Cs7V2F11 (cesium vanadium fluoride) (space group I4/mmm, #139); r2SCAN+U; formation energy from the elements: -2.98 eV per atom
MgTa2S6 (magnesium tantalum sulfide) (space group C2/m, #12); DFT-HSE06; computed min. direct gap: 0.57 eV
AgBeAlTe3 (silver beryllium aluminum telluride) (space group Cc, #9); DFT-HSE06; computed band-gap energy: 2.55 eV
LiB3O5 (space group Pna2_1, #33); DFT-r2SCAN; formation energy from the elements: -2.55 eV per atom [experimental value: LiB3O5 (orthorhombic, Pna21): formation enthalpy -2335.9 kJ/mol (298 K)]